Computed values

formula & system & functional & remark & result & observed \\
\hline
B in place of Si at the interface of SiO2 on Si(001), graded model & 1.69×10¹⁴ per cm² & HSE06 & a nearly equal site gives another shift; energies inside the insulator are largely the cost of charging the slab; an idealized interface; this method failed its lab check & energy difference ΔE for Si-site substitution in bulk-like Si, measured from the main interface site 0.05 eV; energy change on moving the impurity from the main interface site to a substitutional site in the third atomic layer of Si 0.08 eV; dopant energy on the Si lattice site in the second Si atomic layer from the interface, relative to the primary interface site 0.00 eV & - \\
Au3Cu/AlGaN2(000-1) interface & - & r2SCAN with HSE06 band edges & this method failed its lab check & barrier height Φ_Bn 3.46 eV; barrier height Φ_Bp 0.72 eV & - \\
Si/SiGe (Ge content 50%) (substrate: Si0.5Ge0.5(001)) & - & HSE06 + spin-orbit coupling & - & conduction band lineup (Si0.5Ge0.5 measured from Si) 0.440 eV; valence band lineup (Si measured from Si0.5Ge0.5) -0.264 eV; computed band gap E_g of Si 0.793 eV; computed band gap E_g of Si0.5Ge0.5 0.968 eV & the interface of Si with Si0.5Ge0.5: conduction band offset 0.03 eV (Si0.5Ge0.5's edge is the higher, film, strained, on unstrained Si (y = 0), error 60 meV, in situ x-ray photoemission), valence band offset 0.36 eV (Si0.5Ge0.5's edge is the higher, film, strained, on unstrained Si (y = 0), error 60 meV, in situ x-ray photoemission) \\
C2/m TaTe2(20-1) on R-3m Sb(0001) & - & r2SCAN+rVV10 & - & ideal work of separation (W_sep) 0.35 J/m^2; shortest nearest-neighbor distance across the interface 3.47 Å; contact potential difference 0.71 eV & - \\
ThIr5(0001) [P6/mmm] with a Ta3AlC2(0001) [P63/mmc] overlayer & - & r2SCAN+rVV10 & - & ideal work of separation (W_sep) 6.31 J/m^2; shortest nearest-neighbor distance across the interface 2.65 Å; contact potential difference -0.39 eV & - \\
a-Be0.9Si0.1O1.1 deposited on Si & - & r²SCAN & a learned potential made the glass; this method failed its lab check & dielectric layer mass density 2.351 g/cc; high-frequency dielectric constant of the insulator 2.562 & - \\
KTa0.75Nb0.25O3/CaHf0.5Ti0.5O3 (substrate: SrTiO3(001)) & - & a dielectric-dependent hybrid + spin-orbit coupling & - & valence band lineup (KTa0.75Nb0.25O3 measured from CaHf0.5Ti0.5O3) -0.026 eV; computed band gap E_g of KTa0.75Nb0.25O3 3.551 eV; computed band gap E_g of CaHf0.5Ti0.5O3 4.915 eV & - \\
TiS/CdZnTe2(001) interface & - & r²SCAN & - & interfacial energy 0.77 J/m^2 & - \\
a-SiO2/mostly crystalline HfO2 interface with a 75/25 Ge/Zr mixed-oxide layer & - & r²SCAN & a learned potential made the glass & V_t shift -0.076 V; thickness added by the inserted layer 2.740 Å; (E − E_crystalline oxide) per cation 0.400 eV & - \\
GaAs/MgS (substrate: Ge(110)) & - & HSE06 + spin-orbit coupling & - & valence band lineup (GaAs measured from MgS) 2.689 eV; computed band gap E_g of GaAs 1.306 eV; computed band gap E_g of MgS 4.534 eV & - \\
InSe(0001) [R3m] on YAlO3(110) [Pnma] & - & r2SCAN+rVV10 with HSE06 band edges & - & valence band lineup (InSe measured from YAlO3) 2.13 eV; conduction band lineup (InSe measured from YAlO3) -4.10 eV & - \\
Cu3PSe4(010) [Pmn21] on YOF(0001) [R-3m] & - & r2SCAN+rVV10 with HSE06 band edges & - & valence band lineup (Cu3PSe4 measured from YOF) 2.04 eV; conduction band lineup (Cu3PSe4 measured from YOF) -3.55 eV & - \\
TiAl(101) [P4/mmm] with a ScAl3N4(010) [Cm] overlayer & - & r2SCAN+rVV10 & this method missed its lab check & bulk static dielectric constant of the film material along the film normal 9.08; optical dielectric constant of the film's bulk crystal along the film normal 4.82 & - \\
TiSe2(0001) [P-3m1] with a Ni2Ge(001) [Pnma] overlayer & - & r2SCAN+rVV10 & - & ideal work of separation (W_sep) 1.49 J/m^2; shortest nearest-neighbor distance across the interface 2.21 Å; contact potential difference -0.71 eV & - \\
Ni(001) bonded to C-ended WC(0001) (tungsten carbide structure) & - & r2SCAN+rVV10 & this method failed its lab check & separation work 6.58 J/m^2; work of adhesion W_ad (at most 2γ_metal) 5.83 J/m^2; equilibrium contact angle 0 degrees & - \\
SmSI(0001) [R-3m] with a Co2MnSi(111) [Fm-3m] overlayer & - & r2SCAN+rVV10 & - & shortest nearest-neighbor distance across the interface 3.36 Å & - \\
a-Y0.6Al0.4O1.09N0.27 deposited on GaN & - & r2SCAN with hybrid band edges & a learned potential made the glass & valence-band offset ΔE_v (barrier for holes) 0.235 eV & - \\
PbS(111) [Fm-3m] on Ca2AsI(0001) [R-3m] & - & r2SCAN+rVV10 with HSE06 band edges & - & valence band lineup (PbS measured from Ca2AsI) 0.19 eV & - \\
NaScO2(0001) [R-3m] with a MoS2(0001) [R3m] overlayer & - & r2SCAN+rVV10 & - & ideal work of separation (W_sep) 0.41 J/m^2; shortest nearest-neighbor distance across the interface 3.04 Å; interfacial dipole shift 2.47 eV & - \\
LaInO3(001) [Pnma] with a ThP(100) [Fm-3m] overlayer & - & r2SCAN+rVV10 & - & shortest nearest-neighbor distance across the interface 2.17 Å; interfacial dipole shift -0.15 eV & - \\
InAlAs (In content 81.25%)/InAlAs (In content 68.75%) (substrate: InP(001)) & - & HSE06 + spin-orbit coupling & - & conduction band lineup (In0.6875Al0.3125As measured from In0.8125Al0.1875As) 0.172 eV; valence band lineup (In0.8125Al0.1875As measured from In0.6875Al0.3125As) 0.080 eV; computed band gap E_g of In0.8125Al0.1875As 0.751 eV; computed band gap E_g of In0.6875Al0.3125As 1.003 eV & - \\
TiAl3(112) [I4/mmm] with a HoHg(110) [Pm-3m] overlayer & - & r2SCAN+rVV10 & - & ideal work of separation (W_sep) 2.36 J/m^2; shortest nearest-neighbor distance across the interface 2.69 Å; contact potential difference -0.44 eV & - \\
RuAl(110) on KBr(110) (rock salt structure) & - & r2SCAN+rVV10 & this method failed a lab check: a work of adhesion's change between two substrates & separation work 0.53 J/m^2; work of adhesion W_ad (at most 2γ_metal) 0.53 J/m^2; equilibrium contact angle 144 degrees & - \\
I41/amd TbVO4(110) on Pn-3m Cu2O(111) & - & r2SCAN+rVV10 & - & ideal work of separation (W_sep) 1.24 J/m^2; shortest nearest-neighbor distance across the interface 1.84 Å; interfacial dipole shift 0.16 eV & - \\